Calculated properties

r²SCAN gives ZnIn2Ga3 (Cm) an absorptive part of the interband relative permittivity at 3 eV of 8.0 and an absorptive part of the interband relative permittivity at 5 eV of 1.6.